{"compound": "monoclinic HfO2", "space_group": "P21/c", "system": "Ba on Hf's site next to Ta on Hf's site, charge -1, atom: Ta with 7 O at 1.90 to 2.27 Å, part of the defect", "method": "PBEsol ΔSCF on r2SCAN geometries", "remark": "such values missed their lab check, which had only other elements; the frozen core may make Ta's shifts 10 to 20% too large", "core-level Ta 4f binding-energy shift (relative to Ta on Hf's site at charge +1) [eV]": -0.70}